Task: estimate the transition-state theory on ωB97M-V//r2SCAN+rVV10 result for the reaction [C2H3O2]* + Mo(cht)(CO)3 → [C2H3O2]Mo(cht)(CO)2* + CO (Mo(cht)(CO)3 = tricarbonyl(cycloheptatriene)molybdenum) at a full inhibitor layer of acetic acid (bound by AcOH + NH2* → C2H3O2* + NH3; 4.3 per nm²), less one molecule per cell, on NH₂/NH-terminated amorphous Si₃N₄ (4.3 NH₂/nm², 4.3 NH/nm²) (supercell area 1.16 nm², p_gas = 10 Pa) (remark: not checked against measurements; its edge-sharing tetrahedra may be unusually reactive; one patch of a glass that a learned potential made; the separated products may be too high; the slab has a lower form; with estimated vibrations).
Answer: Arrhenius desorption energy E_des of the gaseous product, T = 250 °C 0.72 eV and log10 of the desorption rate constant of the gaseous product in s⁻¹ at 250 °C 6.7

Q: What does RPBE on rescaled rev-vdW-DF2 geometries give for Ni substituting for one Si atom in the outermost atomic layer of Si-terminated IrSi(011) (axis convention b < a < c) (remark: the same calculation in rev-vdW-DF2 missed its lab check on pure metals)?
A: The energy change on replacing one Si with Ni (solid Si and ferromagnetic solid Ni reservoirs) is 2.03 eV and the E_seg (vs. equivalent site 4.5 Å deep, negative when this site is preferred) is -0.65 eV.